compound & functional & remark & result \\
\hline
Ni adatom on Cu(100) & DFT (PBEsol) & the same calculation in r2SCAN+rVV10 missed its lab check on barriers & hopping diffusion barrier in the easiest direction 0.863 eV; barrier for exchange with a surface atom 0.785 eV \\
a single W adatom on Ru(0001) with Ni in a quarter of its top layer & r²SCAN+rVV10 & not checked against measurements; the added element's arrangement is assumed & hopping diffusion barrier in the easiest direction 0.837 eV \\
Mo adatom on Mo(110) & r²SCAN+rVV10 & this method missed its lab check on barriers & hopping diffusion barrier in the easiest direction 0.585 eV \\
single Cu atom adsorbed on monolayer 1T-HfS₂ & r²SCAN+rVV10 & this method missed its lab check on barriers; may depend on the cell and k-mesh & hopping diffusion barrier in the easiest direction 0.521 eV \\